DFT results

RuO₄ (C2/c, no. 15), under 6 GPa; r2SCAN+D3(BJ); lowest q = 0 optical phonon frequency ν_opt (minus sign if imaginary): 80.31 cm^-1
In₃CdRh₂ (Fmmm, no. 69); PET-MAD-S 1.6 (machine-learned potential); lowest q = 0 optical phonon frequency ν_opt (minus sign if imaginary): 23.16 cm^-1
Sn₃Ge₄C (P3m1, no. 156), uniaxial [0001] strain of +2%, laterally clamped; DFT (r2SCAN); lowest q = 0 optical phonon frequency ν_opt (minus sign if imaginary): 38.57 cm^-1
NbWSe4 (P2/m); r2SCAN+rVV10; lowest q = 0 optical phonon frequency ν_opt (minus sign if imaginary): 22.12 cm^-1